With LDA, we obtain for the Ti5O2(001) surface in C2/c, #15 (t_film = 5.4 Å) a computed band gap of 0.00 eV. Calculations on the Cu2GeS2Te(100) surface in Imm2, #44 (t_film = 3.9 Å) with HSE06 yield a computed band gap of 1.40 eV. Calculations on the AgCuSb(001) surface in P4/nmm, #129 (t_film = 12.6 Å) with HISS yield a computed band gap of 0.00 eV. With PBEsol, we obtain for the ordered Hg0.5Zn0.5S(010) surface in Cm, #8 (t_film = 3.9 Å) a computed band gap of 1.79 eV. When bulk Np (β, P4/nmm) is measured, the band gap is 0 eV (metallic, no gap). Calculations on the neptunium(100) surface in P4/nmm, #129 (t_film = 4.6 Å) with HSE06 yield a computed band gap of 0.00 eV. With optPBE-vdW, we obtain for LaYGa2 in P4/mmm a computed band gap of 0.00 eV. Calculations on the SnSeTe(110) surface in Pnma, #62 (t_film = 7.8 Å) with HSEsol yield a computed band gap of 0.00 eV. Calculations on Mg2PtAg2Pd in Pm, #6 with SCAN yield a computed band gap of 0.00 eV.